Calculated properties

Within r2SCAN+rVV10, scandium niobium telluride (ScNb4Te8) (space group P63/mmc) is found to have a formation enthalpy of -0.73 eV atom⁻¹.
Within r2SCAN+rVV10, HfK2I2Br4 (space group I4/mmm) is found to have a formation enthalpy of -1.64 eV atom⁻¹.
intermetallic Hf2CoIr (space group Fm-3m) was studied in DFT-r2SCAN, where its formation enthalpy equals -0.74 eV atom⁻¹.
strontium platinum gallium germanide (SrPtGaGe2) (space group I-4m2) was studied in DFT-r2SCAN, where its formation enthalpy equals -0.59 eV atom⁻¹.
Cs4La3PuO8 (space group R-3m) was studied in DFT-r2SCAN, where its formation enthalpy equals -2.75 eV atom⁻¹.
HfMn2Al5 (space group I4/mmm) was studied in DFT-r2SCAN, where its formation enthalpy equals -0.39 eV atom⁻¹.
Within DFT-r2SCAN, intermetallic Fe3Pt (space group Cmcm) is found to have a formation enthalpy of -0.17 eV atom⁻¹.
Within DFT-r2SCAN, MgNa2Si5O12 clinopyroxene is found to have a formation enthalpy of -2.89 eV atom⁻¹.